Calculated properties

HSE06 predicts that P substituting for N (P$_\text{N}$) in Y$_{3}$NO$_{3}$ (R$\bar{3}$m) (substitution level 1/4) has a theoretical widest gap near the Fermi level of 2.650 eV and a theoretical gap between filled and empty levels of 2.650 eV.

optB86b-vdW gives YPo (Fm-3m) a density of states within about 0.4 eV of the Fermi level of 0.650 states/eV per atom.

LAK gives SnZnSiO$_{5}$ (C2/c) (remark: doubtful: it includes the strain energy of another functional's geometry) a formation energy of -2.34 eV per atom.

LDA gives ordered GaP$_{0.8}$Sb$_{0.2}$ (I$\bar{4}$) a mean electron effective mass of 0.07 electron masses.

PBEsol predicts that Co substituting for Ir (Co$_\text{Ir}$) (next to 12 Ir) in Ir$_{7}$Mo (Fm$\bar{3}$m) (substitution level 1/28) (remark: doubtful) has a net spin moment of the cell of 0.422 μB and a largest spin moment on one atom of 0.717 μB.

PBEsol predicts that a neutral S vacancy (site 4 of 4) in CsIn5S8 (C2/m) (28-atom cell, from the pure elements) has a formation energy of 2.11 eV.

r2SCAN predicts that Pb substituting for In (Pb$_\text{In}$) (site 1 of 3) in In$_{8}$RhLa$_{2}$ (Cmmm) (substitution level 1/24) has a substitution energy of 0.01 eV.

mBEEF gives Sn$_{2}$In$_{2}$AgCuSe$_{8}$ (Imm2) (remark: doubtful: it includes the strain energy of another functional's geometry) an energy of mixing from CuInSnSe4 and AgInSnSe4 in the Imma structure of 5.788 meV/atom.

r²SCAN+rVV10 predicts that a sheet of ordered InSe$_{0.5}$S$_{0.5}$ (Imm2) (1L) has an electron affinity of 4.27 eV.

r2SCAN predicts that Ir substituting for Pt (Ir$_\text{Pt}$) in Al$_{2}$CuPt$_{2}$ (P4/mbm) (substitution level 1/12) has a lattice constant a of 7.241 Å, a lattice constant c of 2.811 Å, a mean distance from the doped site to its 11 nearest neighbours of 2.657 Å and a change in volume per atom of -0.224 %.

vdW-DF3-opt1 predicts that a neutral Al interstitial in Pd5Al3 (P63/mcm) (32-atom cell, Al-rich) (remark: doubtful: it includes the strain energy of another functional's geometry) has a formation energy of -1.21 eV.

HSE06 predicts that Pb$_{4}$Si$_{4}$Ge$_{3}$C$_{5}$ (Imm2) has a density of states within about 0.4 eV of the Fermi level of 0.167 states/eV per atom.